Simulation summary

r²SCAN+rVV10 predicts that TiMo₂ReS₈ (P3m1) (remark: doubtful) has a density of states within about 0.4 eV of the Fermi level of 0.248 states/eV per atom and a spin polarisation near the Fermi level of 43.45 %.
r2SCAN meta-GGA gives CoPtPdMn (Pmmm) (-2.4% uniaxial strain along [010]) a density of states within about 0.4 eV of the Fermi level of 0.619 states/eV per atom and a largest spin moment on one atom of 3.945 μB.
DFT (PBE) gives Pt6CoNiSi8 (Cm) (+2% biaxial strain in the (001) plane) a density of states within about 0.4 eV of the Fermi level of 0.297 states/eV per atom, an energy relative to the unstrained cell of 10.20 meV/atom and a mean in-plane stress, positive in tension of 5.396 GPa.
DFT (PBE) gives L10 NiPt (no spin) a density of states within about 0.4 eV of the Fermi level of 1.791 states/eV per atom and an energy relative to the ferromagnetic start of 43.93 meV per Ni atom.
DFT (PBEsol) gives CoCu (P4/mmm) a density of states within about 0.4 eV of the Fermi level of 1.049 states/eV per atom, a spin polarisation near the Fermi level of -66.10 % and a largest spin moment on one atom of 1.645 μB.
DFT (PBE) predicts that HfZrTiN₃ (C2/m) (+1% biaxial strain in the (001) plane, other dimensions held) has a density of states within about 0.4 eV of the Fermi level of 0.328 states/eV per atom.
DFT (PBE) predicts that FeNbAs₂Cl₂ (P6̄m2) (spins ferromagnetic) has a density of states within about 0.4 eV of the Fermi level of 0.539 states/eV per atom, a spin polarisation near the Fermi level of 8.44 % and a largest spin moment on one atom of 0.309 μB.
r²SCAN+rVV10 gives Pt₅Al₃ (Pbam) (+2.4% biaxial strain in the (001) plane) a density of states within about 0.4 eV of the Fermi level of 0.253 states/eV per atom.
DFT-LDA predicts that Sn₃Si₃C₄Ge₂ (P3m1) (at 10 GPa) (remark: doubtful) has a density of states within about 0.4 eV of the Fermi level of 0.146 states/eV per atom.
DFT (PBEsol) gives TiMoN2 (Cc) a density of states within about 0.4 eV of the Fermi level of 0.392 states/eV per atom.
rVV10 gives WSTe (P3m1) a density of states within about 0.4 eV of the Fermi level of 0.436 states/eV per atom.
DFT-LDA gives Hg2Sb2Te5 (P3m1) (P3m1 order with 43% unlike pairs) a density of states within about 0.4 eV of the Fermi level of 0.461 states/eV per atom.
DFT (PBEsol) gives MoAl₅ (P6₃22) (-2% uniaxial strain along [0001]) a density of states within about 0.4 eV of the Fermi level of 0.201 states/eV per atom, an energy relative to the unstrained cell of 5.050 meV/atom and a uniaxial stress, positive in tension of -5.427 GPa.
DFT (PBEsol) predicts that AuCuSn₂ (P3̄m1) (+2% biaxial strain in the (0001) plane) has a density of states within about 0.4 eV of the Fermi level of 0.344 states/eV per atom, an energy relative to the unstrained cell of 7.809 meV/atom and a mean in-plane stress, positive in tension of 3.151 GPa.
DFT (PBE) predicts that Ta₇WC₆Si₂ (Cm) has a density of states within about 0.4 eV of the Fermi level of 0.381 states/eV per atom.
DFT (PBE) gives CrTaN₂ (P4/mmm) (spins alternating (100) planes) a density of states within about 0.4 eV of the Fermi level of 0.551 states/eV per atom, a largest spin moment on one atom of 2.337 μB and an energy relative to the ferromagnetic start of 106.6 meV per Cr atom.